First-principles data

β-Ca by linear response in r2SCAN -> λ 0.20
Cu2MgS4Si (space group I-42m, tetragonal) by an optimally tuned hybrid (PBE-based) -> optimally tuned α_SR 25.0 %, second central moment of the Wannier function used in the tuning procedure 3.64 Å²